Simulation summary

Within r²SCAN, sulfur at the selenium position (S_{Se}) (next to 1 Pd and 3 Rh) in Rh5PdSe8 (F222) (sublattice concentration 1/16) is found to have a substitution energy of -0.14 eV. Within GGA-PBEsol, hydrogen at the oxygen position (H_{O}) (site 7 of 9) in delta-SrSiO3 (sublattice concentration 1/18) is found to have a substitution energy of 6.72 eV. Iodine at the tellurium position (I_{Te}) (site 3 of 3) in Sc5GeTe5 (P-1) (sublattice concentration 1/15) was studied in HSE, where its substitution energy equals 0.74 eV. Bismuth at the tellurium position (Bi_{Te}) (site 3 of 7) in Cd3Zn4Te7 (P1) (sublattice concentration 1/14) was studied in DFT-LDA (remark: doubtful: it includes the strain energy of another functional's geometry), where its substitution energy equals 1.68 eV.